Calculated properties

MgHgTe2 in Pmn21 by rSCAN → directionally averaged hole effective mass (harmonic mean) 0.206 m₀
Ba4Pb2BiAsSb2 in Pm by r²SCAN → directionally averaged hole effective mass (harmonic mean) 0.523 m₀
KAg2VO4 in I-42m by r2SCAN+rVV10 (remark: doubtful: it relaxed to a cell whose proportions differ from the given one's by over 8%) → directionally averaged hole effective mass (harmonic mean) 1.031 m₀
Ba6ZrSe2S6 in Fm-3m by GGA-PBEsol (remark: doubtful) → directionally averaged hole effective mass (harmonic mean) 0.773 m₀
Na5LiO6 in R32 by HSE → directionally averaged hole effective mass (harmonic mean) 2.873 m₀
K3Sc3Te5Se in Cm by HSE → directionally averaged hole effective mass (harmonic mean) 0.324 m₀, Hill shear modulus 20.85 GPa, Young's modulus (Voigt–Reuss–Hill average) 51.77 GPa, highest Gamma-point phonon wavenumber of the calculated cell 253.1 cm⁻¹, KScSe2–KScTe2 mixing energy (R-3m endmembers as reference) 8.664 meV/atom, Poisson's ratio (Hill) 0.242
BaPbTe2 in R3m by GGA-PBEsol → directionally averaged hole effective mass (harmonic mean) 0.790 m₀, Hill shear modulus 17.25 GPa, Young's modulus (Voigt–Reuss–Hill average) 44.70 GPa, C11 51.36 GPa, C12 26.02 GPa
Cs2Ca2SbBi in P4mm by HSE (remark: doubtful) → directionally averaged hole effective mass (harmonic mean) 2.037 m₀
In4AlSb4As in Imm2 by r²SCAN (remark: doubtful: the gap is so narrow that the bands may be inverted) → directionally averaged hole effective mass (harmonic mean) 0.050 m₀
SrYAuSeTe2 in Cmcm by r²SCAN → directionally averaged hole effective mass (harmonic mean) 0.295 m₀
Ag6AsPS8 in Pm by r²SCAN → directionally averaged hole effective mass (harmonic mean) 0.924 m₀, Ag3PS4–Ag3AsS4 mixing energy (Pmn21 endmembers as reference) 0.912 meV/atom
In2GaBSbP3 in Pmm2 by HSE → directionally averaged hole effective mass (harmonic mean) 0.220 m₀, In2GaBSb4–In2GaBP4 mixing energy (Pmm2 endmembers as reference) 0.325 meV/atom
KRhSe2 in R3m by r²SCAN → directionally averaged hole effective mass (harmonic mean) 1.419 m₀
Li4BaSb2 in R-3m by r²SCAN → directionally averaged hole effective mass (harmonic mean) 0.361 m₀
Sn3Si2 in R3m by HSE (remark: doubtful: the gap is so narrow that the bands may be inverted) → directionally averaged hole effective mass (harmonic mean) 0.108 m₀
Li2H6S3O in Cm by r2SCAN+D3(BJ) (remark: doubtful) → directionally averaged hole effective mass (harmonic mean) 2.084 m₀
Sc4O4IBr3 in Cm by r2SCAN+D3(BJ)-ATM (remark: doubtful) → directionally averaged hole effective mass (harmonic mean) 0.752 m₀
GaB2NP2 in P3m1 by DFT-LDA → directionally averaged hole effective mass (harmonic mean) 0.383 m₀
Al4BP5 in R3m by GGA-PBEsol → directionally averaged hole effective mass (harmonic mean) 0.337 m₀
Na2GaI3 in Immm by DFT-LDA → directionally averaged hole effective mass (harmonic mean) 0.500 m₀
RhAlI6 in C2 by mBEEF (remark: doubtful) → directionally averaged hole effective mass (harmonic mean) 1.858 m₀
Mg5SSe4 in R3m by TASK → directionally averaged hole effective mass (harmonic mean) 0.871 m₀
MgBeSn2As4 in I-4 by TM → directionally averaged hole effective mass (harmonic mean) 0.168 m₀
RbAg2YCl6 in R-3 by GGA-PBEsol (remark: doubtful) → directionally averaged hole effective mass (harmonic mean) 3.173 m₀